Computed values

| compound | symmetry | method | calculated band gap [eV] |
|---|---|---|---|
| Ge$_{3}$Si | Imm2 | HSE06 | 0.72 |